Simulation summary

AlNi [Pm-3m, #221], defect pair formed by two off-centre C-on-Ni substitutionals, structure type CsCl, 108 sites per supercell, solutes 3.18 Å apart and their lattice sites 2.86 Å apart, 1 host neighbour in common, coordination of each C: 1 Ni, 4 Al by RPBE on rescaled r²SCAN geometries (remark: not checked against measurements; the lone C has another site of nearly the same energy; may include binding to the vacancy beside C) => binding energy (positive if they attract) 0.240 eV
tetragonal GeO2, P at the O position by HSE06 (remark: the host's gap may be too narrow; not checked against measurements) => transition level above valence band (+3/+1) 2.63 eV, transition level below conduction band (+3/+1) 1.17 eV, transition level above valence band (+1/0) 2.64 eV, transition level below conduction band (+1/0) 1.16 eV, transition level above valence band (0/-1) 3.43 eV, transition level below conduction band (0/-1) 0.37 eV
Al5Y3O12 garnet, W at the Al position, substitutional site 16a, coordination number 6 with O ligands, mean bond length at the site 1.92 Å by HSE06 => zero phonon line (hole capture at charge +1) 3.40 eV, relaxation energy (hole capture at charge +1) 1.05 eV, mean phonon energy (hole capture at charge +1) 85 meV, lower bound on the Huang Rhys factor (hole capture at charge +1) 12.3, classical barrier to nonradiative capture (hole capture at charge +1) 1.31 eV, emission peak if radiative (hole capture at charge +1) 2.35 eV
one N atom replacing one O atom in a-InGaZnO4, at an O site with original bond lengths of 1.89 and 1.89 Å (Ga–O) and 2.20 Å (In–O) by r2SCAN (remark: a learned potential made the glass; not checked against measurements, and a related check on crystals missed; the RPA puts such levels lower in energy; one site in one model) => transition level below conduction band (+1/-1) 0.40 eV
first transition state in the aqueous cleavage of the B-F bond of [B(OH)3-F]⁻ by OH⁻, 3 further explicit waters, etchant at 1 mol/L, dissociative path; at this point: B-F breaks by ωB97M-V/SMD//B3LYP-D4 (remark: continuum solvation is poor at so high a charge) => B-F Wiberg bond order (bond to the leaving group) 0.27, intrinsic atomic orbital charge on the central B 0.91 e, intrinsic atomic orbital charge on the leaving F -0.64 e
entrance-channel complex of the gas-phase RhCl(PF3)2 + Si2H6 → Rh(SiH3)2Cl(PF3)2 oxidative addition, singlet spin state by PBE0-D3(BJ)//ωB97X-D3(BJ) (remark: not checked against measurements) => enthalpy at 298 K relative to the separated reactants -100.2 kJ/mol
amorphous In-Ga-Zn oxide (In:Ga:Zn = 5:1:3), O vacancy holding one H (charge 0; as H on metal; the missing O was bonded to 2 In, 1 Ga and 1 Zn; nearest metals In at 2.0 Å, In at 2.0 Å, In at 2.6 Å, In at 3.3 Å and Ga at 3.5 Å) by r2SCAN (remark: not checked against measurements; a learned potential made the glass; the structure isn't a minimum in HSE06; it may ionize in a larger cell; this form is never the stable one in HSE06) => standard deviation of the whole ESR pattern from In, Ga and H hyperfine splittings 306.0 mT, standard deviation of the whole ESR pattern from In, Ga and H hyperfine splittings (without the nucleus that adds most) 99.6 mT, participation ratio of the spin (as a share of a cell of about 170 atoms) 0.077
slab model of the orthorhombic Pca21 HfO2 (101) surface (free-standing, 8 cation layers), polar axis along c, N substituted for O on the positive face and F for O on the negative face, 1 of each per 36 Å² cell by r²SCAN+rVV10 (remark: not checked against measurements; the k-mesh can miss a band edge) => ionisation energy (polarization's positive face) 6.43 eV, ionisation energy (polarization's negative face) 7.16 eV, electron affinity (polarization's positive face) 2.38 eV, electron affinity (polarization's negative face) 3.10 eV, calculated band gap (counting any surface states) 4.05 eV